First-principles data

| Compound | Symmetry | Method | Result |
|---|---|---|---|
| NbFeRuIr | Pmmm | r²SCAN | EFG Vzz (Ru) -6.83 ×10²¹ V/m²; ruthenium electric field gradient (EFG) asymmetry parameter 0.98; absolute value of eQV_zz/h at the ruthenium nucleus 75.9 MHz; Ru NQR frequency ν_NQR (highest line) 20.2 MHz |
| BaCmCl₅ | No. 15 | HSE06 | computed E_gap 5.41 eV |
| AlPdCaSi₂ | No. 119 | r²SCAN | C_abs/V of a small sphere in water (400–700 nm) 12 μm²/μm³; C_abs/V of a small sphere in water (700–1350 nm) 7.6 μm²/μm³ |
| BaGeTeO₆ | No. 163 | r²SCAN | average volume per atom 14.7 Å³/atom |